* amorphous InGaZnO4 of low density (4.75 g/cm³), In atom (neighbours O at 2.09, 2.18, 2.21, 2.29 and 2.29 Å; nearest metal Ga at 2.96 Å; 1.85 Å from the defect) at an O vacancy (charge +2; the missing O was bonded to 2 In and 1 Ga; nearest metals In at 1.9 Å, In at 2.5 Å, Ga at 2.7 Å, Ga at 3.4 Å and In at 3.8 Å): r2SCAN ΔSCF (remark: not checked against measurements; a learned potential made the glass; without the cell's charged background, about 0.2 eV higher per unit of positive charge) core-electron binding energy shift ΔCEBE of In 3d from the In mean in the defect-free film 1.08 eV
* amorphous In-Ga-Zn oxide (In:Ga:Zn = 1:3:6), In atom (neighbours O at 2.07, 2.14, 2.14, 2.18 and 2.22 Å; nearest metal Zn at 3.04 Å), defect-free, quenched sample 3: HSE06 ΔSCF on r2SCAN geometries (remark: not checked against measurements; a learned potential made the glass) core-electron binding energy shift ΔCEBE of In 3d from the In mean in the defect-free film 0.19 eV
* a-Al$_2$O$_3$-coated a-InGaZnO$_4$, In atom (bonded to 6 O at 2.06 to 2.33 Å; 3.5 Å from the defect's centre; 4.3 Å into the amorphous InGaZnO4 from the interface) at a Ga vacancy with added 2 H (charge +1; 2.0 Å into the amorphous InGaZnO4 from the interface) in a stack: PBEsol ΔSCF on HSE06 geometries (remark: atoms' shifts narrowly missed their lab check; one small model of the interface; includes a wider rearrangement of the stack; a lower structure may be missing) XPS binding-energy shift of In 3d from the same atom's defect-free value -0.23 eV, initial-state term of ΔE$_B$(In 3d) relative to the same atom in the defect-free model -0.31 eV, final-state (screening) contribution to the In 3d binding energy shift relative to the same atom in the defect-free structure 0.08 eV
* amorphous multicomponent oxide with In, Ga and Zn cations in a mole ratio of 2:1:2, In atom (neighbours O at 2.03, 2.04, 2.10, 2.22 and 2.53 Å; nearest metal Zn at 3.04 Å; 2.27 Å from the defect) at an O vacancy (charge +2; the missing O was bonded to 2 In and 2 Zn; nearest metals Zn at 1.8 Å, In at 2.3 Å, Zn at 2.9 Å, In at 2.9 Å and Zn at 3.2 Å): r2SCAN ΔSCF (remark: not checked against measurements; a learned potential made the glass; without the cell's charged background, about 0.2 eV higher per unit of positive charge) core-electron binding energy shift ΔCEBE of In 3d from the In mean in the defect-free film 0.14 eV
* amorphous multicomponent oxide with In, Ga and Zn cations in a mole ratio of 5:1:3, In atom (neighbours O at 2.07, 2.18, 2.19, 2.29 and 2.47 Å; H at 1.83 Å; nearest metal Zn at 2.86 Å; 1.83 Å from the defect) at interstitial H (charge -1; as H on metal; nearest metals In at 1.8 Å, Zn at 1.9 Å, In at 2.3 Å, Ga at 2.5 Å and Zn at 3.4 Å): r2SCAN ΔSCF (remark: not checked against measurements; a learned potential made the glass; usually not the lowest form at this charge; without the cell's charged background, about 0.2 eV higher per unit of positive charge) core-electron binding energy shift ΔCEBE of In 3d from the In mean in the defect-free film 0.02 eV
* amorphous multicomponent oxide with In, Ga and Zn cations in a mole ratio of 5:1:6, In atom (with a share of the trapped electrons; neighbours O at 2.10, 2.10 and 2.13 Å; nearest metal Ga at 2.59 Å; 1.78 Å from the defect) at an O vacancy (charge 0; the missing O was bonded to 2 In and 1 Ga; nearest metals Ga at 1.5 Å, In at 1.8 Å, Zn at 3.2 Å, In at 3.3 Å and Zn at 3.4 Å): HSE06 ΔSCF on r2SCAN geometries (remark: not checked against measurements; a learned potential made the glass; includes a lasting rearrangement of the glass) core-electron binding energy shift ΔCEBE of In 3d from the In mean in the defect-free film -0.55 eV
* amorphous multicomponent oxide with In, Ga and Zn cations in a mole ratio of 4:1:1, In atom (neighbours O at 2.06, 2.06, 2.16 and 2.20 Å; H at 2.05 Å; nearest metal Ga at 3.23 Å; 2.05 Å from the defect) at an O vacancy holding two H (charge 0; as two H on metals; the missing O was bonded to 4 In; nearest metals In at 2.2 Å, In at 2.2 Å, In at 2.2 Å, In at 2.3 Å and In at 3.7 Å): LAK ΔSCF on r2SCAN geometries (remark: not checked against measurements; a learned potential made the glass; includes a lasting rearrangement of the glass) core-electron binding energy shift ΔCEBE of In 3d from the In mean in the defect-free film 0.09 eV
* amorphous multicomponent oxide with In, Ga and Zn cations in a mole ratio of 2:2:1, metal atom (of those within 4 Å) whose 1s level changes most at interstitial H (charge +1): HSE06 ΔSCF on r2SCAN geometries (remark: not checked against measurements; a learned potential made the glass; without the cell's charged background, about 0.2 eV higher per unit of positive charge; some sites include a lasting rearrangement of the glass) minimum In 3d core-level shift (CLS) across 11 In sites, referenced to the mean In binding energy in the defect-free film -0.21 eV, In 3d chemical shift with respect to the average In 3d binding energy in the defect-free film, highest of 11 sites where that atom is indium 0.75 eV, mean In 3d binding energy of the 7 sites bound to 5 O minus that of all In atoms in the defect-free film 0.40 eV, mean In 3d binding energy of the 4 sites bound to 6 O minus that of all In atoms in the defect-free film 0.02 eV, mean shift in Zn 2p core-electron binding energy (ΔCEBE) across 10 sites where the atom is zinc, measured from that element's average in the defect-free film 0.15 eV, minimum Zn 2p core-level shift (CLS) across 10 Zn sites, referenced to the mean Zn binding energy in the defect-free film -0.29 eV